{"formula": "CsGaSe2", "sg": "C2/c, #15", "case": "neutral Cs monovacancy, 32-atom cell", "xc": "DFT-HSE06", "remark": "doubtful: the k-mesh, or the interpolation on it, may be too coarse", "calculated widest gap near the Fermi level [eV]": 3.225}
{"formula": "Hf3TiO8", "sg": "Pm, #6", "case": "substitutional P impurity at the O site (site 4 of 8), 1 in 32", "xc": "r2SCAN+D3(BJ)", "remark": "doubtful", "calculated widest gap near the Fermi level [eV]": 1.005}